First-principles data

compound; space group; system; method; remark; E(0/2+) - E_VBM [eV]; E_CBM - E(0/2+) [eV]; E(2-/0) - E_VBM [eV]; E_CBM - E(2-/0) [eV]
Ge2SiS4; P2_1/c, monoclinic; interstitial sulfur; r²SCAN+rVV10 with HSE06 band edges; further charges may be stable; 0.30; 2.74; 1.96; 1.09